{"formula": "SrMoO3", "sg": "P63/mmc", "xc": "r2SCAN", "ΔE_f [eV atom⁻¹]": -2.6, "experimental value": "SrMoO3 (Pm-3m): formation enthalpy -306 kcal/mol, or -2.65 eV/atom (298 K)"}
{"formula": "Fe6InSn", "sg": "P-6m2", "xc": "r2SCAN", "ΔE_f [eV atom⁻¹]": 0.1}